Calculated properties

formula; symmetry; system; theory; remark; ionization potential [eV]
hexagonal ScSH(11-20); P-6m2; 5.2 Å thick film; DFT (LDA); -; 4.93
Mo3S2SeTe3; Cm; sheet, 2 layers; HISS; doubtful; 5.96
hexagonal YSeF(10-10); P6₃/mmc; 10.5 Å thick film; HISS+SOC; -; 7.20
SrSn2Se3; -; (010) film, about 11 Å thick (on the ordered crystal's own axes), with Te for the outermost Se; optB88-vdW; -; 4.73
PtNi₂F₈; -; (001) thin film, ~8 Å thick, indexed on the ordered crystal's axes, outermost F replaced by Br; DFT-HSE06; -; 7.13
1T-PdSe2; P-3m1; sheet, 1 layer; rVV10; -; 5.58
cubic K₂GeF₆(110); -; 11.6 Å thick film; DFT (LDA); -; 8.62
rhombohedral ordered In₀.₅Ga₀.₅P(11-20); R-3m; 8.0 Å thick film; HISS+SOC; -; 5.56
trigonal GaRbSbH(11-20); P3m1; 8.7 Å thick film; DFT-HSE06; -; 4.43
tetragonal MnK₂Cl₄Br₂(101); I4/mmm; 22.6 Å thick film; HISS; -; 7.66
monoclinic GeSi₅(010); P2₁/m; H-terminated 7.7 Å slab; DFT-PBEsol; -; 4.66
monoclinic Cd₂MgCl₆; C2/m; freestanding sheet, layer count 2; rVV10; -; 8.04
VMo₂Se₅Te; -; freestanding sheet; DFT-HSE06; doubtful; 5.82
Fr4RbBr5; Immm; (100) surface, 10.2 Å film; HSEsol; -; 6.08
K2HgGeSe4; I-42m; (100) surface, 15.9 Å film; DFT-PBEsol; -; 5.54
NaGeP; P63mc; (11-20) surface, 5.4 Å film; DFT-r2SCAN; -; 4.02
tetragonal SrB₂C₂(100); P4/mbm; 5.4 Å thick film; DFT-PBEsol; -; 4.33
trigonal Al₃BN₂P₂(11-20); P3m1; 6.6 Å thick film; r2SCAN+D3(BJ)-ATM; -; 5.34
FePb2C6N6; P-3; sheet, 2 layers; TASK; -; 4.41
β-Sr₂GeN₂(110); -; 4.8 Å thick film; DFT-HSE06; -; 3.19
monoclinic MgSbSe₂I(010); C2/m; 6.1 Å thick film; DFT-HSE06; -; 5.57
monoclinic In₅NP₃As(010); Cm; 6.1 Å thick film; DFT (LDA); -; 5.25
orthorhombic CrSeI; Pmmn; freestanding sheet, layer count 3; HSEsol; -; 6.07
Sc4STe5; C2/m; (010) surface, 7.8 Å film; DFT-HSE06; -; 5.08